Q: What does r²SCAN give for a (110) slab of Rh (metallic rhodium) (top layer Rh, then Rh)?
A: The surface energy γ is 2.66 J/m^2.

Task: estimate the r²SCAN result for a (111) slab of Sr6TaO8 in Fm-3m (top layer a half layer of Sr, then O).
Answer: surface energy γ 0.54 J/m^2

Task: estimate the r2SCAN+rVV10 result for the (011) surface of Ba3TaAs3O in Pnma (ending in BaAs over BaAs and TaO).
Answer: surface energy γ 0.76 J/m^2

Q: What does r2SCAN+rVV10 give for the (0001) surface of InSiS3 in P-31m (ending in 3 S over Si)?
A: The surface energy γ is 0.14 J/m^2.

Task: estimate the r²SCAN result for the (101) surface of Ti2NbC2 in C2/c (ending in Ti2NbC2 over Ti2NbC2).
Answer: surface energy γ 3.33 J/m^2

Task: estimate the r²SCAN result for a (201) slab of YAlGeO5 in Pbam (top layer O, then O).
Answer: surface energy γ 1.34 J/m^2

Task: estimate the r²SCAN result for a (001) slab of Sc4PSe2S in P2/m (top layer a half layer of Se, then 2 Sc).
Answer: surface energy γ 1.15 J/m^2

Task: estimate the r²SCAN result for the (110) surface of CsN3O4 in Pca21 (ending in Cs over O and Cs).
Answer: surface energy γ 0.17 J/m^2

Task: estimate the r2SCAN+rVV10 result for the (201) surface of As2Se3 in C2/m (ending in Se over Se and As).
Answer: surface energy γ 0.22 J/m^2

Task: estimate the r²SCAN result for a (100) slab of Al8Si in I4/mmm (top layer a half layer of Al2Si, then 3 Al).
Answer: surface energy γ 1.04 J/m^2

Task: estimate the r²SCAN result for a (100) slab of Ca4Ru2O9 in P2_1/c (top layer a half layer of Ca, then O and CaO).
Answer: surface energy γ 1.29 J/m^2

Q: What does r2SCAN+rVV10 give for a (10-10) slab of trigonal tellurium in P3_121 (top layer Te, then Te and Te)?
A: The surface energy γ is 0.23 J/m^2.

Q: What does r²SCAN give for a (110) slab of Co2CrGa in Fm-3m (top layer Co2CrGa, then Co2CrGa)?
A: The surface energy γ is 2.34 J/m^2.

Q: What does r²SCAN give for a (101) slab of Zr2NbPd in P4/mmm (top layer a half layer of Nb, then Zr)?
A: The surface energy γ is 1.97 J/m^2.

Task: estimate the r2SCAN+rVV10 result for the (001) surface of CaYAuTe3 in P21/m (ending in 2 Te over Y).
Answer: surface energy γ 0.41 J/m^2

Task: estimate the r2SCAN+rVV10 result for the (10-10) surface of Na3Sr3GaP4 in P63mc (ending in Sr over 2 Na).
Answer: surface energy γ 0.63 J/m^2

Q: What does r²SCAN give for a (10-11) slab of 3R-calcium disilicide in R-3m (top layer Si, then Ca)?
A: The surface energy γ is 1.03 J/m^2.

Task: estimate the r2SCAN+rVV10 result for a (001) slab of BaSr3Ir in P2_1 (top layer BaSr, then Ir).
Answer: surface energy γ 0.34 J/m^2

Task: estimate the r²SCAN result for the (100) surface of Cd2ZnS3 in Imm2 (ending in Cd2ZnS3 over Cd2ZnS3).
Answer: surface energy γ 0.46 J/m^2

Q: What does r²SCAN give for a (11-1) slab of Sr3CuRhO6 in C2/c (top layer Sr, then Sr and 2 O)?
A: The surface energy γ is 1.03 J/m^2.

Task: estimate the r²SCAN result for a (10-10) slab of NiTa3S6 in P6_322 (top layer NiTa2S4, then Ta2S4).
Answer: surface energy γ 1.47 J/m^2

Task: estimate the r2SCAN+rVV10 result for a (1110) slab of Hg2Cd3SeS4 in I-4m2 (top layer Hg2Cd3SeS4, then Hg2Cd3SeS4).
Answer: surface energy γ 0.47 J/m^2

Q: What does r2SCAN+rVV10 give for a (010) slab of SnSiS3 in P2_1/c (top layer Sn, then S and S)?
A: The surface energy γ is 0.40 J/m^2.

Task: estimate the r2SCAN+rVV10 result for a (0001) slab of GaS (gallium monosulfide) in R-3m (top layer S, then Ga).
Answer: surface energy γ 0.13 J/m^2